Computed values

crystal	system	theory	remark	longitudinal sound speed along c at open circuit [km/s]
w-ZnO:Cd with Cd at 8.33% of cation sites	(0001) film at 0% biaxial strain, one quasi-random Zn44Cd4O48 cell	DFT-PBEsol	not checked against measurements; the gap is narrow, which makes responses unsure	6.13